[r2SCAN] amorphous InGaZnO4, In atom (bonded to 6 O; to 5 O without the defect; 2.73 Å from the defect) at interstitial H (charge -1; as a hydroxyl; nearest metals Zn at 2.6 Å, Zn at 2.7 Å, In at 2.7 Å, Ga at 3.1 Å and Ga at 3.3 Å) (remark: such values missed their lab check, which had only other elements; a learned potential made the glass; metals trap two of the electrons, and in HSE06 such forms are almost never as stable as charge +1; includes a lasting rearrangement of the glass): indium-115 quadrupolar coupling C_Q = 135 MHz, asymmetry parameter of the nuclear quadrupole interaction = 0.54